Computed values

crystal; system; functional; remark; result
F on O's site in amorphous In-Zn oxide (In:Zn = 1:3); at an O site originally bonded to Zn at 1.99 Å, Zn at 2.02 Å, In at 2.13 Å, In at 2.30 Å; HISS; "a learned potential made the glass; not checked against measurements; one site in one model; includes a lasting rearrangement of the glass"; "O vacancy filling energy relative to ½F2 (q = 0 empty, q = +1 filled, EF at the CBM, negative if exothermic) -4.95 eV; O vacancy filling energy relative to ½F2 (q = +2 empty, q = +1 filled, EF at the CBM, negative if exothermic) -5.20 eV"
F on O's site in amorphous In-Ga oxide (In:Ga = 1:5); at an O site originally bonded to Ga at 1.84 Å, Ga at 1.90 Å, Ga at 1.98 Å; r2SCAN; "a learned potential made the glass; not checked against measurements; one site in one model"; O vacancy filling energy relative to ½F2 (q = +2 empty, q = +1 filled, EF at the CBM, negative if exothermic) -3.67 eV